zinc-blende BP in F-43m, cubic, H_i center, charge -1, defect conc. 1E20 cm-3, w/o free-carrier scattering by r2SCAN + T-matrix and Boltzmann transport (remark: this method missed its lab check on dopants that give free carriers) → lattice thermal conductivity κL at 200 K 518 W/m·K, lattice thermal conductivity κL at 400 K 208 W/m·K, lattice thermal conductivity κL at 600 K 137 W/m·K
Mg1 O1 in Fm-3m, cubic, As_O center, charge-neutral paramagnetic centers with 1 unpaired electron, N_def = 1×10^20 cm^-3 by r2SCAN + T-matrix and Boltzmann transport (remark: this method missed its lab check; leaves out scattering by the defect's spin or reorientation) → lattice thermal conductivity κL at 200 K 44.5 W/m·K, lattice thermal conductivity κL at 400 K 26.1 W/m·K, lattice thermal conductivity κL at 600 K 18.2 W/m·K
corundum (Al2O3), Sb_Al center, +2 charge state, 1 × 10²⁰ defects per cm³, excluding scattering by free carriers, isotropic average by r2SCAN + T-matrix and Boltzmann transport (remark: this method missed its lab check on dopants that give free carriers; the defect's scattering is probably a little low) → lattice thermal conductivity κL at 200 K 46.3 W/m·K, lattice thermal conductivity κL at 400 K 21.4 W/m·K, lattice thermal conductivity κL at 600 K 14.7 W/m·K
3C-SiC in F-43m, Sc on C's site, charge +3, Sc relaxed off the site, like an interstitial beside a vacancy, no free-carrier scattering, 1e20 defects/cm³ by r2SCAN + T-matrix and Boltzmann transport (remark: this method missed its lab check on dopants that give free carriers; the defect's scattering is probably a little low; rough, as an atom is too loosely held to be harmonic) → lattice thermal conductivity κL at 200 K 158 W/m·K, lattice thermal conductivity κL at 400 K 110 W/m·K, lattice thermal conductivity κL at 600 K 86.4 W/m·K
cubic diamond (C), Fe_i center, charge -2, defect conc. 1E20 cm-3, w/o free-carrier scattering by r2SCAN + T-matrix and Boltzmann transport (remark: this method missed its lab check on dopants that give free carriers) → lattice thermal conductivity κL at 200 K 785 W/m·K, lattice thermal conductivity κL at 400 K 332 W/m·K, lattice thermal conductivity κL at 600 K 288 W/m·K
zinc-blende GaAs in F-43m, Co on Ga's site, charge -1, 3 unpaired electrons, no free-carrier scattering, 1e20 defects/cm³ by HSE06 (partly with r2SCAN force constants) + T-matrix and Boltzmann transport (remark: the same calculation in r2SCAN missed its lab check on dopants that give free carriers; the defect's scattering is probably a little low; leaves out scattering by the defect's spin or reorientation; the change in the bonds probably reaches beyond the atoms calculated) → lattice thermal conductivity κL at 200 K 61.8 W/m·K, lattice thermal conductivity κL at 400 K 29.9 W/m·K, lattice thermal conductivity κL at 600 K 19.3 W/m·K
wurtzite AlN, H_N center, q = 0, H displaced into an interstitial–vacancy-like geometry, n_def = 1 × 10²⁰ cm⁻³, isotropic average by HSE06 (partly with r2SCAN force constants) + T-matrix and Boltzmann transport (remark: the same calculation in r2SCAN missed its lab check) → lattice thermal conductivity κL at 200 K 187 W/m·K, lattice thermal conductivity κL at 400 K 106 W/m·K, lattice thermal conductivity κL at 600 K 77.1 W/m·K
zinc-blende GeSi, B_Si center, ordered cell, defect charge -1, defect density 1e20 cm⁻³, scattering by free carriers not included by r2SCAN + T-matrix and Boltzmann transport (remark: this method missed its lab check on dopants that give free carriers; the real, disordered material conducts heat much less well) → lattice thermal conductivity κL at 200 K 151 W/m·K, lattice thermal conductivity κL at 400 K 77.7 W/m·K, lattice thermal conductivity κL at 600 K 52.4 W/m·K
zinc-blende AlP in F-43m, cubic, As_Al center, charge +2, defect conc. 1E20 cm-3, w/o free-carrier scattering by HSE06 (partly with r2SCAN force constants) + T-matrix and Boltzmann transport (remark: the same calculation in r2SCAN missed its lab check on dopants that give free carriers; the defect's scattering is probably a little low) → lattice thermal conductivity κL at 200 K 87.1 W/m·K, lattice thermal conductivity κL at 400 K 46.8 W/m·K, lattice thermal conductivity κL at 600 K 32.5 W/m·K
bixbyite In2O3 in Ia-3, Ge on In's site, S6-symmetric In site, charge +1, no free-carrier scattering, 1e20 defects/cm³ by r2SCAN + T-matrix and Boltzmann transport (remark: this method missed its lab check on dopants that give free carriers; the defect's scattering is probably a little low) → lattice thermal conductivity κL at 200 K 21.5 W/m·K, lattice thermal conductivity κL at 400 K 9.33 W/m·K, lattice thermal conductivity κL at 600 K 6.21 W/m·K
beta-Si3N4, In_Si center, q = -3, In relaxed off-site to a vacancy–interstitial-like geometry, no electron–phonon scattering, defect density 1e20 cm⁻³, isotropic average by r2SCAN + T-matrix and Boltzmann transport (remark: this method missed its lab check on dopants that give free carriers; the defect's scattering is probably a little low; this method makes the pure crystal's conductivity far too high) → lattice thermal conductivity κL at 200 K 78.5 W/m·K, lattice thermal conductivity κL at 400 K 49.4 W/m·K, lattice thermal conductivity κL at 600 K 38.0 W/m·K
zinc-blende GaP, Si_Ga center, charge +1, defect conc. 1E20 cm-3, w/o free-carrier scattering by PBEsol (partly with r2SCAN force constants) + T-matrix and Boltzmann transport (remark: the same calculation in r2SCAN missed its lab check on dopants that give free carriers; the defect's scattering is probably a little low) → lattice thermal conductivity κL at 200 K 99.0 W/m·K, lattice thermal conductivity κL at 400 K 49.0 W/m·K, lattice thermal conductivity κL at 600 K 31.4 W/m·K
zinc-blende BN, Si_N center, q = +2, S = 3/2, without phonon–carrier scattering, n_def = 1×10²⁰ cm⁻³ by HSE06 (partly with r2SCAN force constants) + T-matrix and Boltzmann transport (remark: the same calculation in r2SCAN missed its lab check on dopants that give free carriers; the defect's scattering is probably a little low; leaves out scattering by the defect's spin or reorientation; from a small supercell, whose images affect the defect strongly) → lattice thermal conductivity κL at 200 K 868 W/m·K, lattice thermal conductivity κL at 400 K 341 W/m·K, lattice thermal conductivity κL at 600 K 271 W/m·K
zinc-blende AlAs, Sb_Al center, neutral, defect concentration 1 × 10²⁰ cm⁻³ by r2SCAN + T-matrix and Boltzmann transport (remark: this method missed its lab check) → lattice thermal conductivity κL at 200 K 29.4 W/m·K, lattice thermal conductivity κL at 400 K 19.6 W/m·K, lattice thermal conductivity κL at 600 K 15.0 W/m·K
wurtzite ZnO in P63mc, Ge on Zn's site, charge +2, no free-carrier scattering, 1e20 defects/cm³, averaged over directions by r2SCAN + T-matrix and Boltzmann transport (remark: this method missed its lab check on dopants that give free carriers; the defect's scattering is probably a little low) → lattice thermal conductivity κL at 200 K 57.6 W/m·K, lattice thermal conductivity κL at 400 K 27.3 W/m·K, lattice thermal conductivity κL at 600 K 17.4 W/m·K
GaInO4Zn in #160, Er at the In position, ordered model, neutral, 1e20 defects/cm³, averaged over directions by r2SCAN + T-matrix and Boltzmann transport (remark: this method missed its lab check; the real, disordered material conducts heat much less well) → lattice thermal conductivity κL at 200 K 36.9 W/m·K, lattice thermal conductivity κL at 400 K 15.8 W/m·K, lattice thermal conductivity κL at 600 K 10.2 W/m·K